Within DFT (r2SCAN), orthorhombic Y2AgSi3 [Fmmm, no. 69] is found to have a Re(ε) at 633 nm of 3.5 and an imaginary part of the dielectric constant at a wavelength of 633 nm of 22.
monoclinic Mg4GaSn [C2/m, no. 12] was studied in DFT (r2SCAN), where its Re(ε) at 633 nm equals -15 and its imaginary part of the dielectric constant at a wavelength of 633 nm equals 34.
orthorhombic LaAu3Ga3 [Pmmn, no. 59] was studied in DFT (r2SCAN), where its Re(ε) at 633 nm equals -7.0 and its imaginary part of the dielectric constant at a wavelength of 633 nm equals 19.
orthorhombic ZrCuAg2 [Pmm2, no. 25] was studied in DFT (r2SCAN), where its Re(ε) at 633 nm equals -12 and its imaginary part of the dielectric constant at a wavelength of 633 nm equals 17.
rhombohedral CoCrN2 [R3m, no. 160] was studied in DFT (r2SCAN), where its Re(ε) at 633 nm equals 2.8 and its imaginary part of the dielectric constant at a wavelength of 633 nm equals 18.
orthorhombic LaYRhGa [Amm2, no. 38] was studied in DFT (r2SCAN), where its Re(ε) at 633 nm equals 0.14 and its imaginary part of the dielectric constant at a wavelength of 633 nm equals 18.
orthorhombic Y2Mg3In3 [Pmmm, no. 47] was studied in DFT (r2SCAN), where its Re(ε) at 633 nm equals -3.1 and its imaginary part of the dielectric constant at a wavelength of 633 nm equals 25.
hexagonal Mg3Ru3Ga2B [P-62m, no. 189] was studied in DFT (r2SCAN), where its Re(ε) at 633 nm equals 4.1 and its imaginary part of the dielectric constant at a wavelength of 633 nm equals 18.